DFT results

Q: What does r2SCAN with spin–orbit coupling give for monoclinic Ba2FeV2O9H (space group P21/m, #11)?
A: The orbital moments (spins along [−0.32 0 1], Fe) is 0.015 μB and the orbital moments (spins along b, Fe) is 0.015 μB.

Q: What does r2SCAN with spin–orbit coupling give for conduction electrons in beta-Na2S2?
A: The highest power factor over relaxation time (600 K) is 8.8 ×10¹⁰ W/(m K² s).

Q: What does r2SCAN with HSE06 band edges give for S substituting for N in spinel Sn3N4 (space group Fd-3m, #227) (remark: further charges may be stable)?
A: The transition level above valence band (+1/0) is 1.63 eV.

Q: What does r2SCAN+rVV10 give for cubic IrCs2Cl6 (space group Fm-3m, #225)?
A: The mean Bader charge (Cs) is 0.87 e, the mean Bader charge (Ir) is 1.25 e and the mean Bader charge (Cl) is -0.50 e.

Task: estimate the r2SCAN meta-GGA result for the 189Os Mössbauer effect in orthorhombic OsSr2O5 (space group Pnma, #62).
Answer: quadrupole coupling (Os) 11.36 mm/s and field gradient Vzz (Os) 15.9 ×10²¹ V/m²

Task: estimate the r2SCAN+rVV10 result for P63/mmc AuSn(10-11) on P41212 SiO2(001) (remark: this method failed a lab check: work of separation).
Answer: work of separation 0.18 J/m²

Q: What does r2SCAN+rVV10 give for monoclinic AuCsSiS3 (space group C2/m, #12)?
A: The quadrupole coupling size (Au) is 766 MHz and the highest NQR line (Au) is 383 MHz.

Task: estimate the r2SCAN with spin–orbit coupling result for trigonal Ir2Fe (space group P-3m1, #164).
Answer: orbital moments (spins along c, Ir) 0.008 μB, orbital moments (spins along a, Fe) 0.097 μB and orbital moments (spins along a, Ir) 0.006 μB

Q: What does r2SCAN with HSE06 band edges give for a Hf interstitial in monoclinic Hf3Sr2O8 (space group C2/m, #12)?
A: The unpaired electrons (charge -2) is 0.00.

Task: estimate the HSE06 with a spin-orbit shift result for a BiI3/InSe heterobilayer.
Answer: calculated lower sheet's gap 2.388 eV and calculated upper sheet's gap 2.035 eV

Q: What does r2SCAN with HSE06 band edges give for Dy substituting for Hf in monoclinic ordered Hf0.5Ti0.5O2 (space group P2/c, #13) (optimal growth conditions for forming the defect)?
A: The formation energy with Fermi level at valence band top (charge 0) is 1.83 eV and the formation energy with Fermi level at valence band top (charge -1) is 2.44 eV.

Task: estimate the r2SCAN with HSE06 band edges result for W substituting for Zr in orthorhombic ZrO2 (space group Pca21, #29) (remark: further charges may be stable).
Answer: emission width at 300 K (hole capture at charge +1) 0.63 eV

Task: estimate the r2SCAN+rVV10 with HSE06 band edges result for a vacant Bi site in tetragonal Bi2Ba4O (space group I4mm, #107) (lattice site 2a (0 0 0.53), growth environment most favourable for its incorporation).
Answer: formation energy with Fermi level at valence band top (charge +3) -0.67 eV, formation energy with Fermi level at valence band top (charge +2) -1.18 eV, formation energy with Fermi level at valence band top (charge +1) -0.49 eV and formation energy with Fermi level at valence band top (charge 0) 0.58 eV

Task: estimate the r2SCAN with spin–orbit coupling result for hexagonal IrFe2Ba3O9 (space group P63mc, #186).
Answer: magnetic anisotropy constant 3.20 MJ/m³ and magnetic anisotropy energy 1.4 meV per magnetic atom

Task: estimate the r2SCAN meta-GGA result for AgS2O7 (space group P-1) (at 300 K).
Answer: four phonon percent of heat carrying phonons scattering 13 and tunnelling percent of conductivity 20

Q: What does r2SCAN+rVV10 give for a-Se0.49S0.3Sb0.16Te0.05?
A: The mean coordination is 2.185 and the formation energy is -0.011 eV/atom.